First-principles data

Mn₂ZnSiS₅ [P2₁/c] by r2SCAN+rVV10 => largest local moment 4.21 μ_B, Js 0.00 T, energy of the lowest non-ferromagnetic order relative to the ferromagnetic state -74 meV per magnetic atom
CdInMoO4 [Imma] by r2SCAN+U => average volume per atom 13.6 Å3/atom